First-principles data

Q: What does DFT (r2SCAN) give for Ru3Mo in #194 (+3% equibiaxial strain in (0001))?
A: The theoretical energy band gap is 0.00 eV.

Task: estimate the DFT (PBE) result for cubic CsPbBr3 in Pm-3m (+1.6% uniaxial strain along [111]) (remark: doubtful: the result may have an error that comes from the set-up or the analysis).
Answer: conduction-band effective mass 0.23 m_e

Q: What does DFT (r2SCAN) give for TiPtSi in F-43m (-0.8% biaxial strain in the (001) plane)?
A: The average volume per atom is 16.7 Å³ per atom.

Task: estimate the DFT (PBE) result for Al8Co3Ir5 in #47.
Answer: magnetization M 0.07 μB/atom